Simulation summary

formula  space group  system  method  remark  result
monoclinic Cr5S8  C2/m  -  rMS-RPBEl  not the ground state  average DOS within approximately ±0.4 eV of the Fermi level 0.305 states/eV per atom; spin polarization around the Fermi energy 53.74 %; maximum atom-resolved spin moment 2.786 μ_B
CuAl2Se4  I-42m  -  N12  -  average DOS within approximately ±0.4 eV of the Fermi level 0.503 states/eV per atom
monoclinic Sn3PtS5Te3  Cm  substitutional Al on the Sn site (site 1 of 3), 1 in 6  rVV10  -  average DOS within approximately ±0.4 eV of the Fermi level 0.239 states/eV per atom
orthorhombic Zr3MoRu2Si3  Amm2  -  LDA  -  average DOS within approximately ±0.4 eV of the Fermi level 0.401 states/eV per atom
orthorhombic CaAg2Ge2  Fmmm  -  AM05  -  average DOS within approximately ±0.4 eV of the Fermi level 0.325 states/eV per atom
monoclinic ordered Sn0.25Si0.75  C2/m  neutral Sn interstitial, 32-atom cell  r2SCAN  -  average DOS within approximately ±0.4 eV of the Fermi level 0.179 states/eV per atom
trigonal Zr6PtGe2  P31m  -  optB86b-vdW  -  average DOS within approximately ±0.4 eV of the Fermi level 1.001 states/eV per atom
triclinic Nb3Rh7  P-1  neutral antisite Nb on the Rh sublattice (site 1 of 4), 30-atom cell  HISS  -  average DOS within approximately ±0.4 eV of the Fermi level 0.467 states/eV per atom
orthorhombic Ba2Pd3AgIn4  C222  substitutional Tl on the In site (site 2 of 3), 1 in 12  BEEF-vdW  -  average DOS within approximately ±0.4 eV of the Fermi level 0.598 states/eV per atom
Hf5Si3  P-31m  La substituting for Hf (15-fold site), 1 in 30  r2SCAN  -  average DOS within approximately ±0.4 eV of the Fermi level 0.463 states/eV per atom
L12 TiAl3  Pm-3m  Ge substituting for Al, 1 in 24  r2SCAN  -  average DOS within approximately ±0.4 eV of the Fermi level 0.528 states/eV per atom
trigonal ordered Zr0.5Ti0.5Se1.5Te0.5  P3m1  substitutional Ga on the Ti site, 1 in 4  r²SCAN+D3(BJ)  -  average DOS within approximately ±0.4 eV of the Fermi level 0.199 states/eV per atom
tetragonal Mg3ScPt12  P4/mmm  neutral Pt vacancy defect (site 3 of 5), 32-atom cell  PBEsol  -  average DOS within approximately ±0.4 eV of the Fermi level 0.754 states/eV per atom
monoclinic Nb3B4  C2/m  substitutional Cd on the Nb site (7-fold site), 1 in 15  HSE06  -  average DOS within approximately ±0.4 eV of the Fermi level 0.208 states/eV per atom
rhombohedral Fe3Co4  R-3m  -  LDA  -  average DOS within approximately ±0.4 eV of the Fermi level 1.110 states/eV per atom; spin polarization around the Fermi energy -64.14 %; maximum atom-resolved spin moment 2.607 μ_B
trigonal PtSnTa2Se8  P3m1  neutral Ta vacancy defect (site 2 of 2), 36-atom cell  rev-vdW-DF2  -  average DOS within approximately ±0.4 eV of the Fermi level 0.358 states/eV per atom